- OH-terminated amorphous HfO2 (6.7 OH nm⁻²), C atom (in C2H5Zn; bonded to 2 H, C and Zn) of the adsorbed product of the step O-H* + ZnEt2 → O-ZnEt* + C2H6, 0.84 nm⁻² coverage: PBEsol ΔSCF on r2SCAN+rVV10 geometries (remark: its lab check passed, but had no case like this; one small patch, and a learned potential made the glass; the product may have lower forms) BE(C 1s) relative to E_vac of the surface prior to adsorption (single-line experimental calibration) 288.45 eV
- β-Si3N4 (0001) facet functionalized with NH2 at 6.0/nm² and NH at 6.0/nm², C atom (in a molecule with no bond to the surface; bonded to H, 2 C and Ru; one of 5 alike) of intact adsorbed (2,4-dimethylpentadienyl)(ethylcyclopentadienyl)ruthenium, 0.67 nm⁻² coverage: PBEsol ΔSCF on r2SCAN+rVV10 geometries (remark: its lab check passed, but had no case like this) BE(C 1s) relative to E_vac of the surface prior to adsorption (single-line experimental calibration) 289.40 eV
- amorphous SiO2 surface with OSiMe3 and OH densities of 2.1 and 2.1 nm⁻², respectively, C atom (in C7H6O; bonded to H, O and C, and to C of the surface) of reacted benzaldehyde (turned into C8H9O (with CH3 from the slab, on Si)), 0.69 nm⁻² coverage: PBEsol ΔSCF on r2SCAN+rVV10 geometries (remark: its lab check passed, but had no case like this; one small patch, and a learned potential made the glass; the surface is metastable, as it has a lower form; other products may be lower) BE(C 1s) relative to E_vac of the surface prior to adsorption (single-line experimental calibration) 291.44 eV